Simulation summary

- carbon in Fd-3m, Ge(C)–V(C) pair: r2SCAN meta-GGA binding energy for Ge(C) (q = 0) + V(C) (q = +1) -> (Ge(C)–V(C)) (q = +1) (energy cost of separating the pair) 5.59 eV, binding energy for Ge(C) (q = 0) + V(C) (q = 0) -> (Ge(C)–V(C)) (q = 0) (energy cost of separating the pair) 5.78 eV, binding energy for Ge(C) (q = 0) + V(C) (q = -1) -> (Ge(C)–V(C)) (q = -1) (energy cost of separating the pair) 6.05 eV, binding energy for Ge(C) (q = 0) + V(C) (q = -2) -> (Ge(C)–V(C)) (q = -2) (energy cost of separating the pair) 7.89 eV
- baddeleyite-type hafnium(IV) oxide, Al(Hf)–F(i) pair: HSE06 hybrid DFT (remark: Al_Hf–F_i can rearrange into a lower defect; F_i can rearrange into a lower defect) binding energy for EF = Ev + Eg/2 (energy cost of separating the pair) 0.08 eV, binding energy for n-type limit, EF = Ec (energy cost of separating the pair) 0.08 eV
- 3C-SiC in F-43m, Al on Si's site next to a vacancy of C: HSE06 hybrid DFT (remark: Al_Si(0) may not be converged) binding energy for p-type limit, EF = Ev (energy cost of separating the pair) 1.37 eV, binding energy for neutral defects (energy cost of separating the pair) 2.85 eV
- β-gallium sesquioxide in C2/m, N(O)–Zn(Ga) pair: r2SCAN meta-GGA (remark: N_O–Zn_Ga(+1) is lower with its parts further apart; N_O–Zn_Ga(+1) has rearranged away from the named sites; the host may rearrange around N_O–Zn_Ga(+1)) binding energy for N(O) (q = +2) + Zn(Ga) (q = -1) -> (N(O)–Zn(Ga)) (q = +1) (energy cost of separating the pair) 0.86 eV
- diamond cubic elemental silicon in Fd-3m, B(Si)–Si(i) pair: HSE06 hybrid DFT binding energy for B(Si) (q = -1) + Si(i) (q = +2) -> (B(Si)–Si(i)) (q = +1) (energy cost of separating the pair) 1.13 eV, binding energy for B(Si) (q = -1) + Si(i) (q = 0) -> (B(Si)–Si(i)) (q = -1) (energy cost of separating the pair) 0.65 eV
- monoclinic zirconium(IV) oxide in P21/c, N(O)–Nb(Zr) pair: PBE0 binding energy for N(O) (q = +2) + Nb(Zr) (q = +1) -> (N(O)–Nb(Zr)) (q = +3) (energy cost of separating the pair) -0.25 eV, binding energy for N(O) (q = -1) + Nb(Zr) (q = +1) -> (N(O)–Nb(Zr)) (q = 0) (energy cost of separating the pair) 0.60 eV, binding energy for N(O) (q = -1) + Nb(Zr) (q = 0) -> (N(O)–Nb(Zr)) (q = -1) (energy cost of separating the pair) 0.15 eV, binding energy for N(O) (q = -1) + Nb(Zr) (q = -1) -> (N(O)–Nb(Zr)) (q = -2) (energy cost of separating the pair) -0.21 eV
- wurtzite gallium mononitride in P63mc, Mn(Ga)–Zn(Ga) pair: HSE06 hybrid DFT binding energy for Mn(Ga) (q = +2) + Zn(Ga) (q = -1) -> (Mn(Ga)–Zn(Ga)) (q = +1) (energy cost of separating the pair) 1.08 eV, binding energy for Mn(Ga) (q = +1) + Zn(Ga) (q = -1) -> (Mn(Ga)–Zn(Ga)) (q = 0) (energy cost of separating the pair) 0.65 eV, binding energy for Mn(Ga) (q = 0) + Zn(Ga) (q = -1) -> (Mn(Ga)–Zn(Ga)) (q = -1) (energy cost of separating the pair) 0.19 eV, binding energy for Mn(Ga) (q = -1) + Zn(Ga) (q = -1) -> (Mn(Ga)–Zn(Ga)) (q = -2) (energy cost of separating the pair) -0.49 eV
- zircon-type ZrSiO4, Al(Si)–Al(Si) pair: PBE0 binding energy for Al(Si) (q = 0) + Al(Si) (q = 0) -> (Al(Si)–Al(Si)) (q = 0) (energy cost of separating the pair) 0.88 eV, binding energy for Al(Si) (q = -1) + Al(Si) (q = -1) -> (Al(Si)–Al(Si)) (q = -2) (energy cost of separating the pair) -0.23 eV
- HfZrO4 in Pc, Y on Hf's site next to Y on Hf's site, an ordered alloy: r2SCAN meta-GGA binding energy for Y(Hf) (q = 0) + Y(Hf) (q = 0) -> (Y(Hf)–Y(Hf)) (q = 0) (energy cost of separating the pair) -0.03 eV, binding energy for Y(Hf) (q = -1) + Y(Hf) (q = -1) -> (Y(Hf)–Y(Hf)) (q = -2) (energy cost of separating the pair) -0.18 eV
- zircon-type hafnium(IV) silicate, B(Si)–Ti(Hf) pair: HSE06 hybrid DFT (remark: the host may rearrange around B_Si–Ti_Hf(+2)) binding energy for p-type limit, EF = Ev (energy cost of separating the pair) 0.37 eV
- fluorite calcium difluoride, La(Ca)–Y(Ca) pair: PBE0 binding energy for La(Ca) (q = +1) + Y(Ca) (q = +1) -> (La(Ca)–Y(Ca)) (q = +2) (energy cost of separating the pair) -0.53 eV, binding energy for La(Ca) (q = 0) + Y(Ca) (q = +1) -> (La(Ca)–Y(Ca)) (q = +1) (energy cost of separating the pair) 0.14 eV
- zinc-blende Si0.5Ge0.5 in F-43m, Sn(Ge)–H(i) pair, an ordered alloy: HSE06 hybrid DFT (remark: Sn_Ge(0) can rearrange into a lower defect) binding energy for EF = Ev + Eg/2 (energy cost of separating the pair) 0.10 eV, binding energy for n-type limit, EF = Ec (energy cost of separating the pair) 0.10 eV, binding energy for neutral defects (energy cost of separating the pair) 0.29 eV
- wurtzite zinc monoxide in P63mc, Al(Zn)–F(O) pair: HSE06 hybrid DFT binding energy for p-type limit, EF = Ev (energy cost of separating the pair) -0.80 eV, binding energy for EF = Ev + Eg/2 (energy cost of separating the pair) -0.80 eV, binding energy for n-type limit, EF = Ec (energy cost of separating the pair) -0.80 eV, binding energy for neutral defects (energy cost of separating the pair) -0.80 eV
- rutile GeO2 in P42/mnm, Al on Ge's site next to N on O's site: HSE06 hybrid DFT (remark: Al_Ge–N_O(+4) may not be converged; N_O(+5) can rearrange into a lower defect; N_O(+5) may not be converged; the host may rearrange around N_O(+5)) binding energy for p-type limit, EF = Ev (energy cost of separating the pair) 3.08 eV
- InGaZnO4 in P2/m, Li on Zn's site next to Li on Zn's site, an ordered alloy: HSE06 hybrid DFT (remark: the host may rearrange around Li_Zn–Li_Zn(+1); a lower state of Li_Zn–Li_Zn(+1) may be missing) binding energy for p-type limit, EF = Ev (energy cost of separating the pair) 0.33 eV
- cubic gallium monoarsenide, Cu(Ga)–O(As) pair: HSE06 hybrid DFT binding energy for Cu(Ga) (q = -1) + O(As) (q = +1) -> (Cu(Ga)–O(As)) (q = 0) (energy cost of separating the pair) 0.98 eV, binding energy for Cu(Ga) (q = -2) + O(As) (q = +1) -> (Cu(Ga)–O(As)) (q = -1) (energy cost of separating the pair) 1.27 eV
- bixbyite diindium trioxide, Mg(In)–W(In) pair: PBE0 binding energy for Mg(In) (q = -1) + W(In) (q = +3) -> (Mg(In)–W(In)) (q = +2) (energy cost of separating the pair) 1.27 eV
- alpha-Al2O3 in R-3c, N on O's site next to interstitial H: PBE0 binding energy for N(O) (q = +1) + H(i) (q = +1) -> (N(O)–H(i)) (q = +2) (energy cost of separating the pair) -0.06 eV, binding energy for N(O) (q = 0) + H(i) (q = +1) -> (N(O)–H(i)) (q = +1) (energy cost of separating the pair) 0.39 eV, binding energy for N(O) (q = -1) + H(i) (q = +1) -> (N(O)–H(i)) (q = 0) (energy cost of separating the pair) 2.35 eV, binding energy for N(O) (q = -1) + H(i) (q = -1) -> (N(O)–H(i)) (q = -2) (energy cost of separating the pair) -0.42 eV
- β-trisilicon tetranitride, Mg(Si)–O(N) pair: PBE0 (remark: the host may rearrange around Mg_Si–O_N(-3); the host may rearrange around O_N(-1)) binding energy for Mg(Si) (q = -2) + O(N) (q = -1) -> (Mg(Si)–O(N)) (q = -3) (energy cost of separating the pair) -0.51 eV
- alpha-germanium, Ga(Ge)–P(Ge) pair: r2SCAN meta-GGA binding energy for Ga(Ge) (q = -1) + P(Ge) (q = +1) -> (Ga(Ge)–P(Ge)) (q = 0) (energy cost of separating the pair) 0.54 eV
- BN in F-43m, Be on B's site next to a vacancy of B: r2SCAN meta-GGA (remark: Be_B–v_B can rearrange into a lower defect) binding energy for Be(B) (q = -1) + V(B) (q = +1) -> (Be(B)–V(B)) (q = 0) (energy cost of separating the pair) 0.65 eV, binding energy for Be(B) (q = -1) + V(B) (q = 0) -> (Be(B)–V(B)) (q = -1) (energy cost of separating the pair) -0.10 eV, binding energy for Be(B) (q = -1) + V(B) (q = -1) -> (Be(B)–V(B)) (q = -2) (energy cost of separating the pair) -0.60 eV
- α-quartz SiO2 in P3221, Al on Si's site next to interstitial F: r2SCAN meta-GGA (remark: Al_Si–F_i can rearrange into a lower defect; F_i(+1) can rearrange into a lower defect; F_i can rearrange into a lower defect) binding energy for Al(Si) (q = 0) + F(i) (q = +1) -> (Al(Si)–F(i)) (q = +1) (energy cost of separating the pair) 0.88 eV
- 2H-aluminium nitride, Ca(Al)–S(N) pair: PBE0 binding energy for Ca(Al) (q = +1) + S(N) (q = +1) -> (Ca(Al)–S(N)) (q = +2) (energy cost of separating the pair) -0.14 eV, binding energy for Ca(Al) (q = 0) + S(N) (q = +1) -> (Ca(Al)–S(N)) (q = +1) (energy cost of separating the pair) 0.15 eV, binding energy for Ca(Al) (q = -1) + S(N) (q = +1) -> (Ca(Al)–S(N)) (q = 0) (energy cost of separating the pair) 0.41 eV
- rutile titanium(IV) oxide in P42/mnm, F(O)–F(O) pair: r2SCAN meta-GGA (remark: sensitive to the host's soft mode) binding energy for F(O) (q = +1) + F(O) (q = +1) -> (F(O)–F(O)) (q = +2) (energy cost of separating the pair) 0.05 eV